According to DFT-r2SCAN, Ag$_3$AuTeSe (space group No. 146) has an electron band mass of 0.25 m_0.

According to DFT-r2SCAN, TaNi$_2$In (space group No. 225) has a calculated bandgap energy of 0.00 eV.

At the PET-OMat-S (machine-learned potential) level, Hf$_2$WIn (space group No. 123) shows an elastic stiffness c44 of 78.22 GPa, a ν$_{VRH}$ of 0.299, a longitudinal sound speed in the polycrystalline material of 3.819 km/s, a transverse elastic wave velocity in the polycrystal of 2.046 km/s and a Debye temperature derived from elastic moduli of 249.4 K.

At the r²SCAN+D3(BJ) level, ordered Ta$_{0.25}$Nb$_{0.75}$PO (space group No. 8) shows a calculated bandgap energy of 0.00 eV.